At the r²SCAN level, orthorhombic La2Mg4NiPd in Amm2 shows a C11 of 74.0 GPa, a C12 of 54.0 GPa, a C13 of 29.7 GPa, a C22 of 67.2 GPa, a C23 of 44.2 GPa and a C33 of 98.2 GPa. At the r2SCAN+rVV10 level, monoclinic Sr2AcPaAs4 in P2/m shows a density-of-states mass of conduction electrons of 0.64 mₑ, an effective density of states in the conduction band at 300 K of 1.3e+19 per cm³, a gap to the next-higher conduction band of 0.07 eV, a mh* of 0.47 mₑ, a m*_DOS,h of 0.53 mₑ and a NV (300 K) of 9.7e+18 per cm³. At the r2SCAN + SOC level, triclinic C20H22N2O10 in P-1 shows a valence-band spin splitting of 0.00 meV, a coefficient α of the SOC-induced valence-band spin splitting of 0.00 eV Å, a spin splitting ΔCB of 0.00 meV and a linear spin-splitting coefficient of the conduction band of 0.00 eV Å. According to r²SCAN, cubic Ce2Pd21Si6 in Fm-3m has a DOS at EF of 0.56 per eV per atom. At the r2SCAN+rVV10 level, the 237Np Mössbauer spectrum of trigonal NpVI6 in P-31m shows a Np isomer shift δ (vs. NpAl2) of 4 mm/s. According to r²SCAN, Cu2B2SeS3 in C2 has a shear modulus G of 64.3 GPa, a Young's modulus of 163 GPa, a Poisson coefficient of 0.27, a density of 4.57 g/cm^3, a bulk modulus under hydrostatic loading of 116 GPa and an A^U of 0.56. According to r²SCAN, monoclinic Zn2GeAs3 in Cc has a Zn 3d contribution to N(EF) in states per eV per Zn atom of 0.038, a Ge 4s contribution to N(EF) in states per eV per Ge atom of 0.009, a Ge 4p contribution to N(EF) in states per eV per Ge atom of 0.060, an As 4s contribution to N(EF) in states per eV per As atom of 0.008 and an As 4p contribution to N(EF) in states per eV per As atom of 0.62. According to r²SCAN, monoclinic Cd4GeS6 in Cc has a calculated energy band gap of 1.86 eV. Experimentally, it has a band gap of 2.49 eV (single crystal, direct, photocurrent quantum yield spectra).